monoclinic Lu6O3N2 [C2/m]
functional: r²SCAN
distance from lutetium to the closest atom in its first coordination shell: 2.287 Å
longest Lu bond length in the first coordination shell: 2.387 Å

rhombohedral KErO2 [R-3m], ε_[0001] = +1.6%, uniaxial
functional: r²SCAN
net magnetization: 0.75 μ_B/atom

tetragonal Cs2MnF5 [P4/mmm]
functional: B1WC
remark: not the ground state; doubtful
calculated bandgap energy: 2.65 eV

tetragonal NdAs2O4Cl [P4/mmm]
functional: r²SCAN
formation energy: -1.83 eV per atom

tetragonal GdRhP [I4_1md]
functional: PBEsol+U+SOC
density of electronic states g(E) within roughly 0.2 eV on either side of the Fermi level: 0.507 states/eV per atom
max. atomic spin moment m_s: 6.868 Bohr magnetons
maximum absolute m_orb over all atomic sites: 0.007 Bohr magnetons

tetragonal HfMn2Cu3 [P4/mmm]
functional: HSE03
remark: doubtful: it relaxed to a cell whose proportions differ from the given one's by over 8%
density of electronic states g(E) within roughly 0.4 eV on either side of the Fermi level: 0.503 states/eV per atom
DOS spin polarization near E_F: 8.64 %
max. atomic spin moment m_s: 4.484 Bohr magnetons

cubic Ta4CoRh [F-43m]
functional: SevenNet-l3i5 (machine-learned potential)
remark: not the ground state; without LO-TO splitting
top zone-centre optical mode: 255 1/cm

Sn3S2Te4 [P3m1]
functional: r2SCAN+rVV10
remark: doubtful: it includes the strain energy of another functional's geometry
formation energy: -0.22 eV per atom

tetragonal Cs2MoOBr5 [I4mm]
functional: BEEF-vdW
remark: doubtful: it includes the strain energy of another functional's geometry
formation energy: -1.56 eV per atom

monoclinic calcium metavanadate [C2/m]
functional: HSE
V/N: 15.2 Å3/atom

trigonal Fe2Co3Pt [P-3m1], +2.4% strain along [0001], no Poisson relaxation
functional: PET-OMat-S (machine-learned potential)
strain-induced change in total energy: 7.242 meV atom⁻¹
uniaxial stress (tension positive): 7.616 GPa

tetragonal Fe2Pd9Cu [P4/mmm]
functional: GGA-PBEsol
mass per unit volume: 11.22 g cm⁻³
mean nearest-neighbour (NN) spacing: 2.679 Å
cell parameter a: 3.826 Å
length of lattice vector c: 11.45 Å
average distance from the Pd site to its 12 nearest neighbors: 2.703 Å

tetragonal Cs2TaSBr5 [I4mm]
functional: PET-OMAD-S (machine-learned potential)
V/N: 33.2 Å3/atom

triclinic niobium trisulfide
functional: r2SCAN+D3(BJ)
V/N: 19.0 Å3/atom

monoclinic C14H18Ag2Cl4N2 [C2/m], ε_biax = +3% in the (001) plane, all other strains zero
functional: rVV10
strain-induced change in total energy: 1.895 meV atom⁻¹
direction-averaged in-plane stress σ_ip (positive for tension): 0.800 GPa

tetragonal KGaTe2 [I-42d]
functional: PET-MAD-S 1.6 (machine-learned potential)
remark: doubtful: the cell is unstable against strain in DFT
single-crystal elastic constant C11: 48.75 GPa
single-crystal elastic constant C12: 17.83 GPa
single-crystal elastic constant C13: 14.87 GPa
single-crystal elastic constant C33: 18.48 GPa
single-crystal elastic constant C44: 10.91 GPa